| formula | case | theory | remark | result |
|---|---|---|---|---|
| Si<sub>4</sub>O<sub>5</sub>N<sub>2</sub> (amorphous) | one N2 molecule, at rest in the deepest energy well of a single cell, centered 2.75 Å from the closest atom of the undisturbed matrix, with a closest contact of 2.72 Å between N and O | r2SCAN+rVV10 | a learned potential made the glass | rigid-host harmonic ω<sub>max</sub> of the guest 2500 cm^-1; 2nd largest harmonic wavenumber of the guest species with the host immobilized 200 cm^-1; harmonic wavenumber ν̃ of the 3rd highest guest mode in a rigid glass matrix 180 cm^-1; rigid-host harmonic frequency ω of guest mode 4 (in descending order of frequency) 160 cm^-1; rigid-host harmonic frequency ω of guest mode 5 (in descending order of frequency) 140 cm^-1; rigid-host harmonic frequency ω of guest mode 6 (in descending order of frequency) 60 cm^-1 |
| amorphous carbon hydrogenated to 36 at.% H (model composition C<sub>96</sub>H<sub>54</sub>) | one Ne atom, at rest in the deepest energy well of a single cell, centered 2.71 Å from the closest atom of the undisturbed matrix, with a closest contact of 2.72 Å between Ne and H | r2SCAN+rVV10 | the glass is a bond-switching model | rigid-host harmonic ω<sub>max</sub> of the guest 50 cm^-1; 2nd largest harmonic wavenumber of the guest species with the host immobilized 30 cm^-1 |
| hydrogenated amorphous silicon carbonitride (SiCN:H) with 39% H (modelled as Si36N22C28H54) | one He atom, at one cell's bottleneck, in a ring of 12 Si, 5 C and 7 N atoms, centred 1.76 Å from the nearest atom of the undisturbed glass, closest contact He to H 1.93 Å, at the transition state | r2SCAN+rVV10 | the glass is a bond-switching model | rigid-host harmonic ω<sub>max</sub> of the guest 570 cm^-1; 2nd largest harmonic wavenumber of the guest species with the host immobilized 190 cm^-1 |
| carbon-doped oxide (SiCOH) with one CH3 for every three Si (amorphous Si<sub>30</sub>C<sub>10</sub>O<sub>55</sub>H<sub>30</sub> model) | one NH3 molecule, at the saddle point of the hop through one cell's limiting aperture, centered 2.13 Å from the closest atom of the undeformed glass, nearest contact H–O 1.85 Å | r2SCAN+rVV10 | the glass is a bond-switching model; what the saddle joins is unconfirmed; a lower path may be missing; the top is approximate, as no saddle converged | rigid-host harmonic ω<sub>max</sub> of the guest 3600 cm^-1; 2nd largest harmonic wavenumber of the guest species with the host immobilized 3580 cm^-1; harmonic wavenumber ν̃ of the 3rd highest guest mode in a rigid glass matrix 3460 cm^-1; rigid-host harmonic frequency ω of guest mode 4 (in descending order of frequency) 1690 cm^-1; rigid-host harmonic frequency ω of guest mode 5 (in descending order of frequency) 1630 cm^-1; rigid-host harmonic frequency ω of guest mode 6 (in descending order of frequency) 1050 cm^-1 |
| amorphous SiO2 | one Xe atom, at one cell's bottleneck, in a ring of 9 Si and 9 O atoms, centred 2.21 Å from the nearest atom of the undisturbed glass, closest contact Xe to O 2.81 Å, at the transition state | r2SCAN+rVV10 | a learned potential made the glass | rigid-host harmonic ω<sub>max</sub> of the guest 170 cm^-1; 2nd largest harmonic wavenumber of the guest species with the host immobilized 80 cm^-1 |
| amorphous Si<sub>28</sub>B<sub>24</sub>N<sub>54</sub>C<sub>8</sub>H<sub>10</sub> cell representing SiBCN with 8 at.% H | one H2O molecule, at the saddle point of the hop through one cell's limiting aperture, centered 1.7 Å from the closest atom of the undeformed glass, nearest contact O–B 1.63 Å | r2SCAN+rVV10 | the glass is a bond-switching model; for the intact gas, which may also react with the glass; the gas only turns or shifts at the saddle | rigid-host harmonic frequency ω of guest mode 7 (in descending order of frequency) 380 cm^-1; rigid-host harmonic frequency ω of guest mode 8 (in descending order of frequency) 250 cm^-1 |
| Ta<sub>2</sub>O<sub>5</sub> (amorphous) | one H2O molecule, at rest in the deepest energy well of a single cell, centered 2.45 Å from the closest atom of the undisturbed matrix, with a closest contact of 1.88 Å between H and O | r2SCAN+rVV10 | a learned potential made the glass; for the intact gas, which may also react with the glass | rigid-host harmonic ω<sub>max</sub> of the guest 3730 cm^-1; 2nd largest harmonic wavenumber of the guest species with the host immobilized 3530 cm^-1; harmonic wavenumber ν̃ of the 3rd highest guest mode in a rigid glass matrix 1580 cm^-1; rigid-host harmonic frequency ω of guest mode 4 (in descending order of frequency) 560 cm^-1; rigid-host harmonic frequency ω of guest mode 5 (in descending order of frequency) 520 cm^-1; rigid-host harmonic frequency ω of guest mode 6 (in descending order of frequency) 390 cm^-1 |
| hydrogenated amorphous silicon carbide (SiC:H) with 42% H (modelled as Si40C44H60) | one NO molecule, at one cell's bottleneck, centred 1.58 Å from the nearest atom of the undisturbed glass, closest contact N to H 1.41 Å, at the transition state | r2SCAN+rVV10 | the glass is a bond-switching model; the search can miss sites where the gas takes an electron or reacts; for the intact gas, which may also react with the glass; what the saddle joins is unconfirmed; the gas is partly an ion, which semilocal DFT favours; the top is approximate, as no saddle converged | rigid-host harmonic ω<sub>max</sub> of the guest 1680 cm^-1; 2nd largest harmonic wavenumber of the guest species with the host immobilized 470 cm^-1; harmonic wavenumber ν̃ of the 3rd highest guest mode in a rigid glass matrix 230 cm^-1; rigid-host harmonic frequency ω of guest mode 4 (in descending order of frequency) 190 cm^-1; rigid-host harmonic frequency ω of guest mode 5 (in descending order of frequency) 160 cm^-1 |
| amorphous hydrogenated silicon with 10 at.% hydrogen content (simulated as H<sub>12</sub>Si<sub>108</sub>) | one H2 molecule, at rest in the deepest energy well of a single cell, centered 2.89 Å from the closest atom of the undisturbed matrix, with a closest contact of 2.66 Å between H and Si | r2SCAN+rVV10 | a learned potential made the glass | rigid-host harmonic ω<sub>max</sub> of the guest 4200 cm^-1; 2nd largest harmonic wavenumber of the guest species with the host immobilized 470 cm^-1; harmonic wavenumber ν̃ of the 3rd highest guest mode in a rigid glass matrix 280 cm^-1; rigid-host harmonic frequency ω of guest mode 4 (in descending order of frequency) 220 cm^-1; rigid-host harmonic frequency ω of guest mode 5 (in descending order of frequency) 200 cm^-1 |
| OSG (SiCOH) with two methyl groups per three Si atoms (modeled as Si<sub>27</sub>C<sub>18</sub>O<sub>45</sub>H<sub>54</sub>) | one HF molecule, at rest in the deepest energy well of a single cell, centered 2.61 Å from the closest atom of the undisturbed matrix, with a closest contact of 1.69 Å between H and O | r2SCAN+rVV10 | the glass is a bond-switching model | rigid-host harmonic ω<sub>max</sub> of the guest 3480 cm^-1; 2nd largest harmonic wavenumber of the guest species with the host immobilized 810 cm^-1; harmonic wavenumber ν̃ of the 3rd highest guest mode in a rigid glass matrix 660 cm^-1; rigid-host harmonic frequency ω of guest mode 4 (in descending order of frequency) 180 cm^-1; rigid-host harmonic frequency ω of guest mode 5 (in descending order of frequency) 80 cm^-1; rigid-host harmonic frequency ω of guest mode 6 (in descending order of frequency) 60 cm^-1 |
| threefold-coordinated (sp²) amorphous BN | one Ar atom, at rest in the deepest energy well of a single cell, centered 2.85 Å from the closest atom of the undisturbed matrix, with a closest contact of 3.09 Å between Ar and B | r2SCAN+rVV10 | the glass is a bond-switching model; bonds of the glass change; counted from a lower form of the glass | rigid-host harmonic ω<sub>max</sub> of the guest 130 cm^-1; 2nd largest harmonic wavenumber of the guest species with the host immobilized 90 cm^-1; harmonic wavenumber ν̃ of the 3rd highest guest mode in a rigid glass matrix 70 cm^-1 |
| ZrO<sub>2</sub> (amorphous) | one H2 molecule, at the saddle point of the hop through one cell's limiting aperture, centered 1.32 Å from the closest atom of the undeformed glass, nearest contact H–O 1.65 Å | r2SCAN+rVV10 | a learned potential made the glass; bonds of the glass change; for the intact gas, which may also react with the glass; the gas reacts beyond the saddle; a lower path may be missing | rigid-host harmonic ω<sub>max</sub> of the guest 3670 cm^-1; 2nd largest harmonic wavenumber of the guest species with the host immobilized 1210 cm^-1; harmonic wavenumber ν̃ of the 3rd highest guest mode in a rigid glass matrix 1040 cm^-1; rigid-host harmonic frequency ω of guest mode 4 (in descending order of frequency) 920 cm^-1; rigid-host harmonic frequency ω of guest mode 5 (in descending order of frequency) 590 cm^-1 |